At the SCAN+rVV10 level, Tl3ClBr2 in P-3m1 (remark: doubtful) shows an electron effective mass m* of 0.32 m₀.

At the r²SCAN level, Si4AsN3O2 in P1 (P1-type order, 46% pairs of dissimilar atoms) shows an atomic volume of 13.5 Å3/atom.